With r2SCAN+rVV10, we obtain for SiH3(NMe2) adsorbed on bare CoSi2(111), ending in a Si-Co-Si trilayer (adsorbed as the whole molecule, 0.91 per square nanometre) (remark: not checked against measurements; at best metastable, as a reacted form is lower in r2SCAN+rVV10) a ΔE$_{ads}$ (negative means binding) of -1.19 eV.
Calculations on the reaction O-H* + O-SiH2I* → (O)2SiH2* + HI (later ligand exchange; following O-H* + SiH2I2 → O-SiH2I* + HI; the grafted Si is bonded to one O of the surface) on amorphous SiO$_{2}$ surface with an OH density of 4.1 nm⁻² (surface cell area 1.45 nm²) with ωB97M-V//r2SCAN+rVV10 (remark: not checked against measurements; one patch of a glass that a learned potential made) yield a reaction energy ΔE$_{r}$ to the isolated products of 0.16 eV, a ΔE(ads. products), pre-desorption reaction energy of -0.11 eV and a desorption energy of the volatile product of 0.26 eV.
Calculations on an In atom (bonded to 6 O; 3.17 Å from the defect) at an O vacancy (charge +2; the missing O was bonded to 1 In and 3 Zn; nearest metals Zn at 2.0 Å, Zn at 2.1 Å, In at 2.3 Å, Zn at 2.6 Å and In at 3.2 Å) in amorphous InGaZnO$_{4}$ (a-InGaZnO$_{4}$) with LAK on r2SCAN geometries (remark: such values missed their lab check, which had only other elements; a learned potential made the glass) yield a ¹¹⁵In nuclear quadrupole coupling constant (C_Q) of -130 MHz.
Calculations on a Gd substitutional on Zr (GdZr) in HfZrO$_{4}$ (space group P-1) (ordered phase of the alloy) with HSE06 (remark: not checked against measurements) yield a highest stable defect charge state of 1 e and a minimum stable charge state of -1 e.
Calculations on SiMe3Cl adsorbed on hydroxylated rutile SnO2(110), with 4.7 terminal OH and 4.7 bridging OH per nm² (coverage 0.78 per nm², intact) with r2SCAN+rVV10 yield a net atoms-in-molecules (Bader) charge on the adsorbate of 0.01 e and an adsorption-induced change in vacuum level, ΔE$_{vac}$ of -0.15 eV.
Calculations on silicon on the molybdenum sublattice at the γ$_{us}$ configuration for (110) slip by 1/2[1-11] in Mo (space group Im-3m) with r²SCAN (remark: not checked against measurements) yield an E$_{seg}$ at the site nearest the fault plane, negative for binding of -0.635 eV and a change in fault energy per 1% of sites, estimated for a dilute random solid solution of -25.7 mJ/m².
With dielectric-dependent range-separated hybrid r2SCAN, we obtain for vanadium on W's site in free-standing monolayer WS2 (2H) under 2% biaxial compression a charge state with the lowest formation energy at midgap E$_{F}$ of -1 e, a most positive thermodynamically stable charge of 1 e and a lowest stable charge state of -1 e.
Calculations on Mg migration by the vacancy mechanism in WSi2 (space group I4/mmm) (on Si's site, paired with a vacancy of Si, rich limits set by the pure elements or spontaneous vacancies, ignoring other compounds) with RPBE on r2SCAN geometries (remark: the same calculation in r2SCAN missed its lab check; may not be converged with the cell's size; diffusion in real samples may be far faster) yield an activation energy for diffusion including vacancy formation in the tungsten-rich limit of 2.18 eV and an activation energy for diffusion including vacancy formation in the silicon-rich limit of 2.63 eV.
With HSE06+rVV10 on r2SCAN+rVV10 geometries, we obtain for one K atom on suspended single-layer 1T-PtS$_{2}$ with a closest-spaced pair of V_S, one per face (adatom at its adsorption site, supercell with 46 sheet atoms) an absolute HOMO level on the vacuum scale, atom side of -5.16 eV and a LUMO level, with the atom-side vacuum level as zero of -3.97 eV.
With PBE0-D3(BJ), we obtain for the gas-phase reaction Ti(OEt)4 + H2O → Ti(OH)(OEt)3 + EtOH (remark: not checked against measurements; the saddle lies below the separated products; the barrier from the reactants' complex may be much higher) a single-step enthalpy of the transition state relative to separated reactants at 298 K of 7.4 kJ/mol and a S(TS) − ΣS(separated reactants) at 298 K and 1 bar, one step of -177 J/(mol K).
Calculations on a Ga atom (bonded to 5 O; 2.51 Å from the defect) at interstitial H (charge -1; as a hydroxyl; nearest metals Ga at 2.4 Å, Ga at 2.5 Å, Ga at 2.5 Å, Ga at 2.6 Å and Ga at 2.9 Å) in amorphous Ga$_{2}$O$_{3}$ (a-Ga$_{2}$O$_{3}$) with r²SCAN (remark: such values missed their lab check; a learned potential made the glass; metals trap two of the electrons, and in HSE06 such forms are almost never as stable as charge +1) yield a ⁷¹Ga C_Q of 6.9 MHz and a quadrupolar asymmetry of 0.56.
With LAK + Landauer transport, we obtain for C at the Σ9 (114)[1-10] symmetric tilt grain boundary in bcc W (interstitial, 1.17 solute atoms per nm²) (remark: the same calculation in r2SCAN missed its lab check on pure metals' clean boundaries; may not be converged) a Δγ$_{GB}$ (specific resistance change from the clean GB) of 0.020 fΩ m², an area-specific resistance of 1.57 fΩ m², an average reflection probability R of 54.6 % and an area-normalised Landauer conductance, G/A of 0.3482 ×10¹⁵ S/m².